## SrRuO3 [I4/mcm], -2% uniaxial strain along [001]
PBEsol results
remark: doubtful
E$_{strained}$ − E$_{unstrained}$: 3.996 meV atom⁻¹
uniaxial tensile stress (negative in compression): -4.141 GPa

## FePd$_2$Cu [P4/mmm, tetragonal], +1.5% strain applied along the [001] axis
MACE-MPA-0 (machine-learned potential) results
E$_{strained}$ − E$_{unstrained}$: 0.773 meV atom⁻¹
uniaxial tensile stress (negative in compression): 1.164 GPa